Simulation summary

We ran DFT-PBEsol on a Pt atom occupying a Pd lattice site (11-fold site) in Pd5AuAs (#123) (site fraction 1/20) and found that its substitution energy is 0.23 eV.
We ran r2SCAN+rVV10 on a Li atom occupying a Si lattice site (next to 8 Mo and 2 Si) in Mo5Si3 (#15) (site fraction 1/12) and found that its substitution energy is 1.78 eV.
When a Sn atom occupying a Ga lattice site in Sc2ZnGa (#123) (site fraction 1/8) is calculated with r2SCAN+SOC (remark: doubtful: it includes the strain energy of another functional's geometry), the substitution energy is 0.21 eV.
When a Fe atom occupying an Ir lattice site in Sr2IrCoSi2 (#115) (site fraction 1/4) is calculated with AM05 (remark: doubtful: it includes the strain energy of another functional's geometry), the substitution energy is 1.04 eV.
We ran hybrid DFT (HSE06) on an In atom occupying an Au lattice site in NbAu2 (#191) (site fraction 1/18) (remark: doubtful) and found that its substitution energy is 0.54 eV.
We ran mBEEF on an Al atom occupying a Sn lattice site (next to 3 S and 3 Te) in ordered SnS1.5Te0.5 (#156) (site fraction 1/8) (remark: doubtful: it includes the strain energy of another functional's geometry) and found that its substitution energy is -1.78 eV.
When W substituting for V in a sheet of VPtSe4 (1 in 6) is calculated with DFT-PBEsol, the substitution energy is 1.35 eV.
We ran hybrid DFT (HSE06) on a Cl atom occupying an O lattice site (next to 2 Cd, 2 Mg and 2 Zn) in MgCdZn2O4 (#65) (site fraction 1/16) (remark: doubtful: it includes the strain energy of another functional's geometry) and found that its substitution energy is 3.76 eV.